First-principles data

According to PET-OMAD-S+D3(BJ) (machine-learned potential), Ca2Sr2AsPBr2 (I4/mmm, #139) has a bulk modulus B of 48 GPa. At the DFT-PBE level, a neutral La monovacancy (V_La) in LaCsS2 (R-3m, #166) (+2% biaxial epitaxial strain on (0001) (ordered-phase indexing), 28-atom simulation cell, elemental phases as reference) (remark: doubtful: it includes the strain energy of another functional's geometry) shows a defect formation energy of 9.8 eV. According to DFT-PBE, the (11-20) surface of Ti3ZrN4 (R-3m, #166) (thickness t = 7.7 Å) has an electronic density of states near the Fermi level (within about 0.2 eV) of 0.513 states/eV per atom. According to revPBE, a N dopant on a Se site (N_Se) in ZnNa2Se2 (Ibam, #72) (25% N-doped) has a net μ_spin per cell of 1 μB and a highest spin moment of any atom of 0.667 μB.